First-principles data

According to r²SCAN, rhombohedral CdSnSTe (#160) has a crystal density of 6.192 g/cm3, an avg. NN distance r_NN of 2.925 Å, a cell length a of 4.224 Å, a cell length c of 40.68 Å and an average nearest-neighbor distance at the 6-coordinate Cd site of 2.970 Å.

At the HSE06+D3 level, monoclinic C6H4O4 (#14) shows a crystal density of 1.651 g/cm3, an avg. NN distance r_NN of 1.196 Å, a cell length a of 6.156 Å, a unit cell dimension b of 3.694 Å, a cell length c of 12.47 Å and a conventional unit cell angle β of 96.19 degrees.

At the PBEsol level, orthorhombic Pd4Pt3 (#44) shows a crystal density of 16.30 g/cm3, an avg. NN distance r_NN of 2.739 Å, a cell length a of 2.745 Å, a unit cell dimension b of 3.896 Å, a cell length c of 19.25 Å and an average nearest-neighbor distance at the 12-coordinate Pd site of 2.749 Å.

At the HSE06 level, cubic perovskite RbPbCl3 (Pm-3m) shows a crystal density of 3.621 g/cm3, an avg. NN distance r_NN of 3.074 Å, a cell length a of 5.677 Å and a min. NN distance for Pb of 2.839 Å.